W2Ge3 (I4/mmm) | GGA-PBEsol | out-of-plane (c-axis) ρλ product 16.54 10⁻¹⁶ Ω m²